Simulation summary

## YZrC₂ (P4/mmm)
LDA results
density of states within about 0.2 eV of the Fermi level: 0.412 states/eV per atom
mean Fermi velocity: 6.364 10⁵ m/s

## Nb3Al5As (C2)
LDA results
density of states within about 0.2 eV of the Fermi level: 0.371 states/eV per atom

## SrPbP (P4/nmm), at 4.5 GPa
PBEsol+D3(BJ) results
density of states within about 0.2 eV of the Fermi level: 0.248 states/eV per atom

## PtRhCu₂ (Fm3̄m)
PBEsol+SOC results
density of states within about 0.2 eV of the Fermi level: 1.599 states/eV per atom
largest spin moment on one atom: 0.236 μB
largest orbital moment on one atom, in size: 0.029 μB

## Ga₃C (R3̄m)
LDA (VWN) results
density of states within about 0.2 eV of the Fermi level: 0.336 states/eV per atom
mean Fermi velocity: 8.494 10⁵ m/s

## Lu₆In₂O (Fm3̄m), on the lattice of Y6In2O
HSE06 results
density of states within about 0.2 eV of the Fermi level: 0.716 states/eV per atom

## InCuAsO₄ (I4̄)
r2SCAN results
density of states within about 0.2 eV of the Fermi level: 0.234 states/eV per atom

## Ta₄NbTiC₃ (P3m1)
LDA results
remark: doubtful: the k-mesh, or the interpolation on it, may be too coarse
density of states within about 0.2 eV of the Fermi level: 0.471 states/eV per atom

## Sr₂IrRhN₂ (Pmmm)
vdW-DF results
density of states within about 0.2 eV of the Fermi level: 0.374 states/eV per atom

## Ba₂AgCu (R3m), -2% biaxial strain in the (11-20) plane
r²SCAN+rVV10+SOC results
density of states within about 0.2 eV of the Fermi level: 0.685 states/eV per atom
mean Fermi velocity: 3.641 10⁵ m/s
energy relative to the unstrained cell: 3.112 meV/atom
mean in-plane stress, positive in tension: -0.666 GPa

## WNb₅ (C2/m)
HSE06 results
density of states within about 0.2 eV of the Fermi level: 0.965 states/eV per atom

## Ti₂AgAl₃ (Cmmm), +1.5% biaxial strain in the (010) plane, other dimensions held
r2SCAN results
density of states within about 0.2 eV of the Fermi level: 0.470 states/eV per atom
energy relative to the unstrained cell: 5.954 meV/atom
mean in-plane stress, positive in tension: 3.800 GPa

## MoNi₅ (Cmmm), at 4 GPa
r²SCAN+SOC results
density of states within about 0.2 eV of the Fermi level: 0.861 states/eV per atom

## HfIrCu (Cmcm), +1.6% biaxial strain in the (010) plane
vdW-DF3-opt1 results
density of states within about 0.2 eV of the Fermi level: 0.567 states/eV per atom
energy relative to the unstrained cell: 5.966 meV/atom
mean in-plane stress, positive in tension: 4.195 GPa

## Co₂GaBiO₆ (R3)
PBEsol results
remark: not the ground state
density of states within about 0.2 eV of the Fermi level: 0.723 states/eV per atom
spin polarisation near the Fermi level: -36.79 %
shear modulus (Hill average): 54.84 GPa
Young's modulus (Hill average): 148.1 GPa
elastic constant C11: 300.0 GPa
elastic constant C12: 163.5 GPa

## ordered Ta₀.₅Nb₀.₅C (I4₁/amd)
PBEsol results
density of states within about 0.2 eV of the Fermi level: 0.339 states/eV per atom
shear modulus (Hill average): 230.7 GPa
Young's modulus (Hill average): 562.4 GPa
elastic constant C11: 769.1 GPa
elastic constant C12: 109.1 GPa
elastic constant C13: 121.2 GPa

## TaPd₂ (Immm)
optPBE-vdW results
density of states within about 0.2 eV of the Fermi level: 0.604 states/eV per atom
mean Fermi velocity: 5.057 10⁵ m/s
Drude plasma energy (mean over directions): 5.273 eV
resistivity times mean free path, ρλ (mean over directions): 9.904 10⁻¹⁶ Ω m²

## InAu₂Sb (R3̄m), +1.6% uniaxial strain along [1-100]
mBEEF results
density of states within about 0.2 eV of the Fermi level: 0.429 states/eV per atom
mean Fermi velocity: 11.25 10⁵ m/s
energy relative to the unstrained cell: 0.478 meV/atom
uniaxial stress, positive in tension: 0.486 GPa

## ditungsten nitride (P6₃/mmc)
optB88-vdW results
density of states within about 0.2 eV of the Fermi level: 0.674 states/eV per atom

## Ca3InO (Pm-3m)
v2-sregTM results
density of states within about 0.2 eV of the Fermi level: 0.671 states/eV per atom

## Al₃B₂P₃N₂ (R3m)
HSE06 results
density of states within about 0.2 eV of the Fermi level: 0.065 states/eV per atom

## AgCu₂Al (P6̄m2)
PBEsol results
density of states within about 0.2 eV of the Fermi level: 0.217 states/eV per atom
mean Fermi velocity: 9.500 10⁵ m/s
shear modulus (Hill average): 52.16 GPa
Young's modulus (Hill average): 138.2 GPa
elastic constant C11: 204.4 GPa
elastic constant C12: 100.2 GPa

## Ba₂ZnAl₇ (P4̄m2)
OFR2 results
remark: doubtful
density of states within about 0.2 eV of the Fermi level: 0.314 states/eV per atom

## PtTe₅ (Cmmm), at 3 GPa
rVV10 results
density of states within about 0.2 eV of the Fermi level: 0.373 states/eV per atom